Calculated properties

Task: estimate the rev-vdW-DF2 result for the CH3CH(CH3)O(ads) layer on C49-TiSi2(021) (Si-term., a < c < b) (1.36 nm² cell) (remark: a forced packing, past saturation; lies above a mixture of thinner and denser layers in rev-vdW-DF2).
Answer: work function Φ at 6.6 nm⁻² 3.26 eV and average QTAIM (Bader) charge per adsorbate at 6.6 nm⁻² -0.84 e

Task: estimate the r2SCAN result for interstitial O in Mo (Im-3m, No. 229) (most stable site, O next to 6 Mo).
Answer: QTAIM atomic charge q(O) -1.28 e and O Bader volume 7.9 Å^3

Task: estimate the PBEsol result for rock-salt MgO with 2 Be for Mg in 16 formula units (one quasi-random cell, (111) film at +2% biaxial strain, space group P1) (remark: not checked against measurements).
Answer: min. optical phonon freq. at Γ (32 atoms/cell, no NAC) 183 cm⁻¹ and ω_max(Γ) (optical modes, 32-atom cell, no LO-TO splitting) 862 cm⁻¹

Task: estimate the r2SCAN result for a S-on-O substitution in rock-salt MgO (net spin 0 μB at charge +4 and 1 μB at charge +3) (remark: one charge is never the lowest (negative U); the spin is unsure; an unsure charge correction; one vibration describes it poorly; one charge would lose its carrier to a band; such barriers missed their lab check, and real ones can be far lower).
Answer: classical thermal barrier for hole capture from the 1D configuration-coordinate model, starting charge state +3 1.46 eV

Task: estimate the r2SCAN ΔSCF result for the nearest metal to an H on metal at an O vacancy holding two H (charge 0) in non-crystalline Ga-Zn oxide of metal composition Ga:Zn = 2:1 (remark: not checked against measurements; a learned potential made the glass).
Answer: mean Ga 2p core-level binding-energy shift over 4 Ga sites (relative to the Ga mean in the defect-free film) 0.15 eV, lowest shift in Ga 2p core-electron binding energy (ΔCEBE) among 4 gallium sites, measured from the gallium mean in the defect-free film 0.06 eV, ΔBE(Ga 2p) relative to the Ga mean in the defect-free film (max of 4 Ga sites) 0.35 eV and 1-standard-deviation spread of the Ga 2p XPS chemical shift over the 4 sites at which that atom is gallium 0.14 eV

Q: What does ωB97M-V/C-PCM//B3LYP-D4 give for Si-Cl bond scission (SiO2 with Cl residue, cluster model: Si(OSiH3)(OH)2-Cl, etchant: HF2⁻, solvent: water) (3 further explicit waters, etchant at 1 mol/L, associative path) (remark: this method missed its lab check)?
A: The ΔG‡ at 25 °C (maximum rise in G from the reactants or any prior minimum) is 25.1 kJ/mol and the log10 of the Eyring rate constant per bond (s⁻¹) at 25 °C and 1 M etchant is 8.4.

Q: What does PBE0-D3(BJ)//ωB97X-D3(BJ) give for the SiH⁺ + NH2⁻ channel in the electron-impact ion-pair dissociation of gas-phase SiH(NH2) (remark: not checked against measurements)?
A: The reaction threshold energy from thermochemistry at 0 K is 11.94 eV.

Q: What does r2SCAN+rVV10 give for the band of the skeletal bend at C bonded to two C and N (mixed with the skeletal bend at CH bonded to two C; the 2nd highest in wavenumber of 4 such; one mode per cell) at the reacting site after the step OH* + aniline → NHPh* + H2O on hydroxyl-terminated monoclinic HfO2(-111) with 2.3 terminal and 2.3 bridged OH per nm² (1.3 nm² cell) (remark: the product may have lower forms)?
A: The relative weight of the specified vibration in the band is 36 %.